First-principles data

Within r2SCAN ΔSCF on r2SCAN+rVV10 geometries, a C atom (in a molecule with no bond to the surface; bonded to 3 H and C) of intact adsorbed BuOH on (101) surface of α-cristobalite SiO2 with a single-silanol density of 4.9 nm⁻² (coverage 0.61 per nm²) (remark: its lab check passed, but had no case like this) is found to have a C 1s binding energy (referenced to the vacuum level of the adsorbate-free surface, calibrated to one measured line) of 290.28 eV.